{"compound": "hexagonal Ta₂W₃N₅", "space_group": "P6̄m2, hexagonal", "method": "optPBE-vdW", "volume [Å³/atom]": 11}
{"compound": "WRuSiGe3", "space_group": "Cm", "method": "PBEsol", "bulk modulus [GPa]": 184}
{"compound": "hexagonal La₂Pd₂SiAs", "space_group": "P6̄m2, hexagonal", "method": "r2SCAN", "formation energy [eV/atom]": -1.2}
{"compound": "rhombohedral MgSc₂SnO₆", "space_group": "R3, rhombohedral", "system": "pressure: 8 GPa", "method": "r2SCAN", "lattice constant a [Å]": 5.233, "lattice constant c [Å]": 13.93, "density [g/cm³]": 4.962, "mean distance to the nearest neighbour [Å]": 2.021, "shortest distance from O to its first shell of neighbours [Å]": 2.014, "longest distance from O to its first shell of neighbours [Å]": 2.191}